Computed values

| compound | symmetry | method | E_form [eV atom⁻¹] |
|---|---|---|---|
| Ba2CaAu2 intermetallic | Immm, no. 71 | DFT-PBE | -0.62 |